crystal & space group & system & method & remark & result \\
\hline
ZnInGaO$_{4}$ & No. 160 & Zn-site Er, ordered structure, charge state +1, phonon-carrier scattering neglected, defect concentration 1×10²⁰ cm⁻³, directionally averaged & r2SCAN + T-matrix and Boltzmann transport & this method missed its lab check on dopants that give free carriers; the defect's scattering is probably a little low; the real, disordered material conducts heat much less well & LTC at 300 K with the defect modelled solely by changes in interatomic force constants 22.1 W m-1 K-1 \\
α-cristobalite SiO2(101) with 4.9 single silanols per nm² & - & band of the torsion of OH bonded to Si (the higher in wavenumber of 2 such; one mode per cell) at the reacting site after the step O-H* + SiPh(OMe)3 → O-SiPh(OMe)2* + MeOH, 1.6 nm² cell & rev-vdW-DF2 & such values missed their lab check in r2SCAN+rVV10; the product may have lower forms & wave number (harmonic) 824 1/cm \\